transition-state theory on r2SCAN+rVV10 gives the reaction N-[C3H7Cl2Si]* + MoO2Cl2 → N-MoOCl2(O[C3H7Cl2Si])* at a full inhibitor layer of trichloro(propyl)silane (bound by Si(nPr)Cl3 + H* → SiC3H7Cl2* + HCl; 2.6 per nm²), less one molecule per cell, on amorphous Si3N4 with 4.3 NH2 and 4.3 NH per nm² (1.16 nm² cell, gas at 10 Pa) (remark: not checked against measurements; an unconfirmed saddle; its edge-sharing tetrahedra may be unusually reactive; one patch of a glass that a learned potential made; the product can fall back, so it assumes a further step that takes 1 s; the slab has a lower form; with estimated vibrations) a log10 of the site-normalized net reaction rate in s⁻¹ at 250 °C, with competing channels neglected of -14.5, a log10 of the site-normalized net reaction rate in s⁻¹ at 400 °C, with competing channels neglected of -11.4 and a log10 of the site-normalized net reaction rate in s⁻¹ at 550 °C, with competing channels neglected of -10.9. transition-state theory on rev-vdW-DF2//r2SCAN+rVV10 gives the reaction O-H* + HfCp(NMe2)3 → O-Hf(C5H5)(NMe2)2* + HNMe2 (HfCp(NMe2)3 = (cyclopentadienyl)tris(dimethylamido)hafnium) at a full inhibitor layer of ethanethiol (bound by EtSH + OH* → C2H5S* + H2O; 3.3 per nm²) on amorphous HfO2 with 6.7 OH per nm² (1.19 nm² cell, gas at 10 Pa) (remark: not checked against measurements; a surface atom is drawn up, over an unknown barrier; an unconfirmed saddle; one patch of a glass that a learned potential made; with estimated vibrations) a log10 of the site-normalized net reaction rate in s⁻¹ at 150 °C, with competing channels neglected of -5.8, a log10 of the site-normalized net reaction rate in s⁻¹ at 250 °C, with competing channels neglected of -5.6 and a log10 of the site-normalized net reaction rate in s⁻¹ at 350 °C, with competing channels neglected of -5.4. transition-state theory on HSE06-D3(BJ)//r2SCAN+rVV10 predicts that the reaction O-H* + Ru(chd)(CO)3 → O-Ru(CO)3(chd·H)* (Ru(chd)(CO)3 = tricarbonyl(1,3-cyclohexadiene)ruthenium) at a full inhibitor layer of bis(dimethylamino)dimethylsilane (bound by SiMe2(NMe2)2 + H* → SiC4H12N* + C2H7N; 0.7 per nm²) on amorphous SiO₂ with a methylated surface, used as a model of SiOCH, having 2.8 Si-CH₃ and 1.4 OH per square nanometer (1.45 nm² cell, gas at 10 Pa) (remark: not checked against measurements; from a constrained structure, not a true saddle; one patch of a glass that a learned potential made; the final products' energy is unknown; the slab may have a lower form; with estimated vibrations) has a log10 of the site-normalized net reaction rate in s⁻¹ at 150 °C, with competing channels neglected of -37.2, a log10 of the site-normalized net reaction rate in s⁻¹ at 250 °C, with competing channels neglected of -30.6 and a log10 of the site-normalized net reaction rate in s⁻¹ at 350 °C, with competing channels neglected of -26.1. transition-state theory on r2SCAN+rVV10 gives the reaction HfCl4 → HfCl3* + Cl* at a full inhibitor layer of 2,2,6,6-tetramethyl-3,5-heptanedione (enol) (bound by Hthd → C11H19O2* + ½ H2; 1.3 per nm²), less one molecule per cell, on pristine W(110) (1.48 nm² cell, gas at 10 Pa) (remark: not checked against measurements; the product can fall back, so it assumes a further step that takes 1 s; with estimated vibrations) a log10 of the site-normalized net reaction rate in s⁻¹ at 150 °C, with competing channels neglected of -1.1, a log10 of the site-normalized net reaction rate in s⁻¹ at 250 °C, with competing channels neglected of -0.8 and a log10 of the site-normalized net reaction rate in s⁻¹ at 350 °C, with competing channels neglected of -0.6. transition-state theory on rev-vdW-DF2//r2SCAN+rVV10 predicts that the reaction O-H* + MoO2Cl2 → O-MoO2Cl* + HCl at a full inhibitor layer of isopropanol (bound by iPrOH + OH* → C3H7O* + H2O; 3.6 per nm²), less one molecule per cell, on a-Al₂O₃ with a surface OH coverage of 7.2 per nm² (1.11 nm² cell, gas at 10 Pa) (remark: not checked against measurements; one patch of a glass that a learned potential made; the slab has a lower form; with estimated vibrations) has a log10 of the site-normalized net reaction rate in s⁻¹ at 250 °C, with competing channels neglected of -0.7, a log10 of the site-normalized net reaction rate in s⁻¹ at 400 °C, with competing channels neglected of -0.8 and a log10 of the site-normalized net reaction rate in s⁻¹ at 550 °C, with competing channels neglected of -0.8. transition-state theory on r2SCAN+rVV10 gives the reaction CHO2* + H2O → HCOOH + OH* at a full inhibitor layer of HCOOH (bound by HCOOH → CHO2* + ½ H2; 7.6 per nm²) on pristine Ru(0001) (1.57 nm² cell, gas at 10 Pa) (remark: this method missed its lab check on layers' densities and losses; other bonds change too) a log10 of the site-normalized net reaction rate in s⁻¹ at 150 °C, with competing channels neglected of -9.7, a log10 of the site-normalized net reaction rate in s⁻¹ at 250 °C, with competing channels neglected of -7.8, a log10 of the site-normalized net reaction rate in s⁻¹ at 350 °C, with competing channels neglected of -6.5 and a log10 of the site-normalized net reaction rate in s⁻¹ at 450 °C, with competing channels neglected of -5.5. transition-state theory on rev-vdW-DF2//r2SCAN+rVV10 gives the reaction Ru(tmm)(CO)3 → C7H5O3Ru* + H* (by C-H scission; Ru(tmm)(CO)3 = tricarbonyl(trimethylenemethane)ruthenium) at a full inhibitor layer of butanethiol (bound by BuSH → C4H9S* + ½ H2; 5.9 per nm²), less one molecule per cell, on bare Mo(110) (1.54 nm² cell, gas at 10 Pa) (remark: not checked against measurements; an unconfirmed saddle; assumes that the H is carried off; with estimated vibrations) a log10 of the site-normalized net reaction rate in s⁻¹ at 150 °C, with competing channels neglected of -9.0, a log10 of the site-normalized net reaction rate in s⁻¹ at 250 °C, with competing channels neglected of -7.9 and a log10 of the site-normalized net reaction rate in s⁻¹ at 350 °C, with competing channels neglected of -7.1. transition-state theory on rev-vdW-DF2//r2SCAN+rVV10 gives the reaction [C4H9S]* + Ru(chd)(CO)3 → [C4H9S]Ru(chd)(CO)2* + CO (Ru(chd)(CO)3 = tricarbonyl(1,3-cyclohexadiene)ruthenium) at a full inhibitor layer of butanethiol (bound by BuSH → C4H9S* + ½ H2; 5.6 per nm²), less one molecule per cell, on bare TiN(100) (1.78 nm² cell, gas at 10 Pa) (remark: not checked against measurements; a higher saddle may lie on the way; an unconfirmed saddle; other bonds change too; the reference layer relaxed to a lower form; with estimated vibrations) a log10 of the site-normalized net reaction rate in s⁻¹ at 150 °C, with competing channels neglected of -32.4, a log10 of the site-normalized net reaction rate in s⁻¹ at 250 °C, with competing channels neglected of -26.7 and a log10 of the site-normalized net reaction rate in s⁻¹ at 350 °C, with competing channels neglected of -22.9.